Calculated properties

r2SCAN, quasi-harmonic to first order predicts that NASICON-type RbSn₂(PO₄)₃ has an axial thermal expansivity (1/c)(dc/dT) at 300 K from the r2SCAN meta-GGA of 2.1 ppm/K.